PBE+D3 predicts that the (111) face of diamond-cubic Ge (13.0 Å film, hydrogen-capped) has a surface formation energy with respect to the bulk and H2 molecules of 0.412 J m⁻².